DFT results

(Sc, Ta) co-doped SrTiO3 perovskite (1 Sc and 1 Ta on Ti sites per 8 f.u.), lowest-energy configuration found, relaxed to zero stress, space group Cm by LDA (remark: not checked against measurements; functionals give different space groups) => calculated electronic band gap 1.89 eV
amorphous In-Ga-Zn oxide (In:Ga:Zn = 5:1:6), In atom (bonded to 5 O and 1 H; to 6 O without the defect; 1.83 Å from the defect) at an O vacancy holding one H (charge -1; as H on metal; the missing O was bonded to 1 In, 1 Ga and 2 Zn; nearest metals Zn at 1.9 Å, Ga at 1.9 Å, In at 2.2 Å, Zn at 2.3 Å and Zn at 3.4 Å) by HSE06 on r2SCAN geometries (remark: such values missed their lab check, which had only other elements; a learned potential made the glass; it may ionize in a larger cell; metals trap two of the electrons, and in HSE06 such forms are almost never as stable as charge +1; the sign means little, as η is near 1) => ¹¹⁵In nuclear quadrupole coupling constant (C_Q) -140 MHz
In-doped tetragonal (P42/nmc) HfO2 with In on 6.25% of cation sites and compensating vacancies on 1.56% of O sites, 0 GPa, Hf30In2O63 quasirandom supercell, single configuration by r2SCAN+rVV10 (remark: not checked against measurements; the tetragonal cell is distorted, and is tetragonal only on average) => mean optical dielectric constant 4.70
the reaction acac* + N2H4* → Hacac* + NH2NH* on Cu(111), Hacac: acetylacetone (enol), acac: acetylacetonate by RPBE//rev-vdW-DF2 (remark: not checked against measurements) => reaction energy with each species adsorbed separately -0.01 eV
the aqueous cleavage of the Si-O bond of SiF3-OSi(NH2)3 (a cluster model of silicon oxynitride) by water (helped by H3PO4), 3 further explicit waters, etchant at 1 mol/L, associative path by r2SCAN-D4/SMD//B3LYP-D4 (remark: this method missed its lab check) => G(TS5) − G(separated reactants) for H transfer at 25 °C -8.1 kJ/mol, Gibbs free energy of the fifth intermediate (adduct) relative to the separated reactants at 25 °C -11.8 kJ/mol, Gibbs free energy of TS6 (Si-O bond cleavage) relative to the separated reactants at 25 °C -2.3 kJ/mol, free energy of the product complex with respect to the isolated reactants at 25 °C -29.3 kJ/mol
zinc-blende CdS in F-43m, No. 216, Si-for-S substitution (SiS) by DD-RSH-CAM (remark: a further charge may be stable) => highest stable defect charge state 4 e, lowest thermodynamically stable charge state -1 e
RhSi in Pnma, No. 62, Pt-for-Rh substitution (PtRh) by RPBE (remark: not checked against measurements) => formation energy relative to the most stable Pt site in the extreme Rh-rich limit, where a native defect has zero formation energy 0.42 eV, formation energy relative to the most stable Pt site in the extreme Si-rich limit, where a native defect has zero formation energy 0.00 eV, ΔEf relative to the most stable Pt site (midpoint chemical potentials) 0.00 eV
the aqueous reaction CH3C(O)OOH + Si(OH)3(GeH3) → CH3COOH + Si(OH)3(OGeH3), undissociated molecules at 1 mol/L in pure water, no explicit solvent by r2SCAN-D4/SMD//B3LYP-D4 (remark: checked against only a few measurements) => ΔrG(25 °C) -454.2 kJ/mol
the gas-phase ion-pair formation e⁻ + ZnEt(SH) → Zn(SH)⁻ + C2H5⁺ + e⁻ by B2GP-PLYP-D3(BJ)//ωB97X-D3(BJ) (remark: not checked against measurements) => thermodynamic threshold energy at 0 K 9.20 eV
non-crystalline In–Ga–Zn oxide with [In]:[Ga]:[Zn] = 1:4:1, O atom (bonded to 2 Ga and 1 Zn; 3.63 Å from the defect) at an O vacancy holding two H (charge +2; as one H on metal and a hydroxyl; the missing O was bonded to 1 In and 2 Ga; nearest metals Ga at 1.6 Å, Ga at 2.0 Å, In at 2.6 Å, Ga at 3.2 Å and Ga at 3.3 Å) by r2SCAN (remark: such values missed their lab check; a learned potential made the glass) => nuclear quadrupole coupling constant C_Q of ¹⁷O 5.24 MHz, η (EFG) 0.23
non-crystalline In–Ga–Zn oxide with [In]:[Ga]:[Zn] = 2:2:1, O atom (bonded to 2 In and 1 Ga at 1.81 to 2.09 Å), defect-free quenched configuration #2 by LAK on r2SCAN geometries (remark: such values missed their lab check; a learned potential made the glass) => nuclear quadrupole coupling constant C_Q of ¹⁷O 4.83 MHz
polar Pca2₁ phase of Hf0.5Zr0.5O2 with 9.38 cat.% Ni and compensating vacancies on 4.69% of O sites, 0 GPa, Zr15Hf14Ni3O61 quasirandom supercell, single configuration by PBEsol (remark: not checked against measurements; the gap is narrow, which makes responses unsure) => mean optical dielectric constant 5.46
zero-bias MIM junction of FE HfO2(001) (Pca2_1) with Ir(111) on both sides, single-domain film of 8 cation layers, sharp interfaces, fcc Ir electrodes strained to the film lattice, P relative to cubic fluorite by self-consistent HSE06 on r2SCAN+rVV10 geometries (remark: the same calculation in HSE06 missed its lab check; the electrode is strained by up to 6.4%; a hybrid is unreliable in the metal) => n-type SBH (polarization away from the interface) 3.48 eV, φBn at the interface where P points from the film into the electrode 3.46 eV, p-type SBH (polarization away from the interface) 2.66 eV, p-type Schottky barrier with polarisation pointing towards the interface 2.67 eV
amorphous Ga2O3, Ga atom (bonded to 5 O; 2.69 Å from the defect) at an O vacancy holding two H (charge +2; as one H on metal and a hydroxyl; the missing O was bonded to 3 Ga; nearest metals Ga at 1.8 Å, Ga at 1.8 Å, Ga at 2.6 Å, Ga at 3.1 Å and Ga at 3.5 Å) by r2SCAN (remark: such values missed their lab check; a learned potential made the glass) => nuclear quadrupole coupling constant C_Q of ⁷¹Ga 23.6 MHz, η (EFG) 0.79
clean surface of amorphous HfO2, etch step SOCl2(g) → Cl (on 1 Hf) + SOCl (on 1 Hf and 1 O) (SOCl2 breaking its S-Cl bond), A = 1.19 nm² per surface cell by RPBE//r2SCAN+rVV10 (remark: not checked against measurements; one patch of a glass that a learned potential made) => activation barrier relative to the adsorbed state 0.49 eV, energy of the transition state relative to the isolated reactants 0.13 eV, energy barrier for the back reaction 1.20 eV
amorphous Ga-Zn mixed oxide with a molar Ga-to-Zn ratio of 1:5, Zn atom (bonded to 4 O at 1.96 to 2.02 Å), defect-free quenched configuration #1 by LAK on r2SCAN geometries (remark: such values missed their lab check; a learned potential made the glass) => nuclear quadrupole coupling constant C_Q of ⁶⁷Zn 17.0 MHz